Computed values

Within r²SCAN+U+rVV10, orthorhombic CrScO2Br2 (Pmm2, #25) is found to have a shortest Cr–O distance of 2.01 Å, a shortest Sc–O distance of 2.04 Å, a shortest Cr–Br distance of 2.49 Å and a shortest Sc–Br distance of 2.64 Å.
Within DFT (r2SCAN), orthorhombic Ir2Si (iridium silicide) (Pnma, #62) is found to have a plasma frequency of 3.18 eV, an rms electron group velocity at EF of 3.45 ×10⁵ m/s, an interconnect figure of merit ρλ of 17.8 ×10⁻¹⁶ Ω m², a minimum unscreened plasma frequency of 2.72 eV, an ωp,max of 3.43 eV and a ρλ along the most favorable axis of 15.4 ×10⁻¹⁶ Ω m².
Within DFT (r2SCAN), recoil-free γ-ray resonance absorption by antimony-121 in monoclinic Pd6Ba2SbTe (C2/m, #12) is found to have a δ(Sb) relative to InSb of 2.48 mm/s, a signed quadrupole coupling constant (QCC) of Sb of -2.52 mm/s, a main component Vzz of the EFG tensor at Sb of 5.75 ×10²¹ V/m² and a η of the EFG at Sb of 0.39.
Within r²SCAN+U+rVV10, tetragonal N2H8V3O8 (P4bm, #100) is found to have a mean atoms-in-molecules (AIM) charge on N of -1.15 e, a mean atoms-in-molecules (AIM) charge on H of 0.50 e, a mean atoms-in-molecules (AIM) charge on V of 2.23 e and a mean atoms-in-molecules (AIM) charge on O of -1.05 e.
Within hybrid DFT (HSE06), triclinic CmCl5 (P-1, #2) is found to have a calculated electronic band gap of 4.41 eV.
Within DFT (r2SCAN), CuMg2F6 (Cmce) is found to have an effective valence band density of states (300 K) of 9.3e+20 cm^-3, a splitting between the top valence band and the next same-spin band of 0.00 eV and an energy offset to the valence-band maximum of the other spin channel of 0.45 eV.
Within r²SCAN+rVV10, tetragonal FrMg4P3 (francium magnesium phosphide) (P4/mmm, #123) is found to have a P 3p orbital occupancy per atom of 5.0 and a band center ε_3p − E_VBM of occupied P states of -1.58 eV.
Within r²SCAN+rVV10, monoclinic TlGeBr2Cl (Cm, #8) is found to have an energy above hull (E_hull) of 46 meV per atom, an energy of cohesion of 2.96 eV atom⁻¹, a crystal density of 4.86 g/cc and a formation energy E_f calculated with spin–orbit coupling (SOC) of -0.781 eV atom⁻¹.
Within DFT (r2SCAN), monoclinic AgPbC2O6 (C2/c, #15) is found to have an E_form of -1.18 eV atom⁻¹.
Within DFT (r2SCAN), Zr2TiNi4Sb4 (Pm) is found to have a main component Vzz of the EFG tensor at Ti of -2.34 ×10²¹ V/m², a η of the EFG at Ti of 0.56, a Ti NQCC (absolute value) of 14.0 MHz and a highest Ti NQR frequency of 2.90 MHz.
Within r²SCAN+U, trigonal Li3Fe2GaO6 (lithium iron gallium oxide) (P-3m1, #164) is found to have a magnetization M of 0.00 μB/atom.
Sr2Sn2N (P21/m) was studied in r²SCAN+rVV10, where its width of the hyperbolic region equals 0.39 eV and its mean interband ε″ (800–2500 nm) equals 5.2.
Within DFT (r2SCAN), CaRuPF (P4/nmm) is found to have a Ru NQCC (absolute value) of 70.2 MHz, a highest Ru NQR frequency of 21.1 MHz, a main component Vzz of the EFG tensor at P of -3.19 ×10²¹ V/m², a η of the EFG at P of 0.00, a main component Vzz of the EFG tensor at F of 0.13 ×10²¹ V/m² and a η of the EFG at F of 0.00.
Within DFT (r2SCAN), cubic InV4Se8 (indium vanadium selenide) (F-43m, #216) is found to have an E_form of -0.93 eV atom⁻¹.
Within DFT (r2SCAN), tetragonal intermetallic MgZrHg2 (P4/mmm, #123) is found to have a ⟨V_Bader⟩(Mg) of 6.5 Å3, a ⟨V_Bader⟩(Zr) of 16.9 Å3 and a ⟨V_Bader⟩(Hg) of 29.6 Å3.
hexagonal intermetallic Ca2ZnSn3 (P6_3/mmc, #194) was studied in DFT (r2SCAN), where its solar absorptivity of the opaque material equals 48 %, its visible light transmittance of a 10 nm film equals 13 %, its width of the hyperbolic region equals 0.00 eV and its mean interband ε″ (800–2500 nm) equals 7.5.
Within DFT (r2SCAN), monoclinic BaNiN3 (barium nickel nitride) (C2/m, #12) is found to have a mh* (2° from a) of 3.2 m_e and a hole effective mass along b of 26 m_e.
Within r²SCAN+rVV10, orthorhombic Ba5P4 (barium phosphide) (Pnma, #62) is found to have a Pugh's ratio B/G of 1.93, a longitudinal acoustic velocity of 3.67 km s⁻¹, a sound velocity vT (shear mode) of 2.03 km s⁻¹, an average speed of sound of 2.26 km s⁻¹, a Debye temperature θD of 212 K and a κph,min of 0.42 W m⁻¹ K⁻¹.
monoclinic AgGeO5As (C2/c, #15) was studied in DFT (r2SCAN), where its electron effective mass equals 0.32 m_e.
tetragonal intermetallic Ti5FeZn4 (P4/mmm, #123) was studied in DFT (r2SCAN), where its main component Vzz of the EFG tensor at Fe equals 0.05 ×10²¹ V/m² and its η of the EFG at Fe equals 0.00.
Within DFT (r2SCAN), rhombohedral intermetallic Y2Fe5Co12 (R-3m, #166) is found to have a nearest-neighbour Fe–Fe distance of 2.33 Å, a shortest Fe–Co distance of 2.39 Å and a shortest Y–Co distance of 2.99 Å.
tetragonal Ag2KSbS4 (I-42m, #121) was studied in r²SCAN+rVV10, where its electron effective mass equals 0.28 m_e.
hexagonal Hf5Ge4 (hafnium germanide) (P6_3/mcm, #193) was studied in DFT (r2SCAN), where its small-sphere absorption in water over the 400–700 nm range equals 13 μm²/μm³ and its small-sphere absorption in water over the 700–1350 nm range equals 5.0 μm²/μm³.
Within DFT (r2SCAN), Hf6AuGa (Pm-3) is found to have a mean atoms-in-molecules (AIM) charge on Hf of 0.65 e, a mean atoms-in-molecules (AIM) charge on Au of -2.35 e and a mean atoms-in-molecules (AIM) charge on Ga of -1.52 e.
triclinic C4H20Cl4CoN2O4 (P-1, #2) was studied in r²SCAN+U+rVV10, where its Co NQCC (absolute value) equals 113 MHz and its highest Co NQR frequency equals 23.2 MHz.
Within r²SCAN shifted to the HSE06 gap, tetragonal MgZn2F6 (magnesium zinc fluoride) (P4_2/mnm, #136) is found to have an ordinary index no at 589 nm (E ⊥ c) of 1.45 and a refractive index nc at 589 nm of 1.48.
Within DFT (r2SCAN), Sr2CuAu (P21/m) is found to have a (ρλ)_max (worst transport axis) of 27.0 ×10⁻¹⁶ Ω m².
Within DFT (r2SCAN), LuGa (Cmcm) is found to have a Ga NQCC (absolute value) of 12.9 MHz and a highest Ga NQR frequency of 7.28 MHz.
triclinic C11H23Cl2NSi2Ti (P-1, #2) was studied in r²SCAN+rVV10 shifted to the HSE06 gap, where its refractive index at 589 nm in a direction 45° from the a axis equals 1.76, its refractive index at 589 nm in a direction 48° from the a axis equals 1.77 and its RI at 589 nm (32° from the c axis) equals 1.81.
BaIrP (P213) was studied in DFT (r2SCAN), where its bulk modulus K equals 101 GPa.
monoclinic SnAl2OCl6 (P2_1/c, #14) was studied in r²SCAN+rVV10, where its modulus of elasticity in shear equals 6.0 GPa, its Young's modulus of elasticity equals 15.6 GPa, its Poisson ratio equals 0.29, its crystal density equals 2.58 g/cc, its bulk modulus (K) equals 12.2 GPa and its universal anisotropic index equals 0.94.
Within r²SCAN+rVV10 shifted to the HSE06 gap, orthorhombic NaLiPaTe3 (sodium lithium protactinium telluride) (Cmcm, #63) is found to have a calculated absorption onset relative to the band gap of 0.38 eV, an absorption threshold for vertical transitions at α = 10 μm⁻¹ of 3.56 eV, an α at 589 nm (direct transitions only) of 0.00 per μm and an ideal solar conversion efficiency of a 0.5 micron thick PV cell without phonon-assisted absorption of 8.8 %.